the gas-phase dissociative electron attachment e⁻ + Ru(CO)3(py) → Ru(CO)2(py)⁻ + CO (py: pyridine) was studied in B2GP-PLYP-D3(BJ)//ωB97X-D3(BJ) (remark: not checked against measurements), where its thermochemical threshold at 0 K equals 0.65 eV.